compound; symmetry; case; theory; result
ordered ZnSe0.25Te0.75; Pmm2, #25; -; r2SCAN+rVV10; "calculated widest band gap in the vicinity of the Fermi level 1.551 eV; calculated HOMO-LUMO gap 1.551 eV"
Cd2ZnSe3; P31m, #157; (10-10) surface, d_slab = 6.3 Å; HISS; CBM depth below vacuum 3.59 eV
La2Au3Zn4Ga; P-4m2; In substituting for Zn (site 1 of 3), 1 in 16; r2SCAN+SOC; D(E) averaged from about 0.4 eV below to about 0.4 eV above EF 0.565 states/eV per atom
ZrAsS; Immm, #71; -; DFT (LDA); atomic volume 18.2 Å³/atom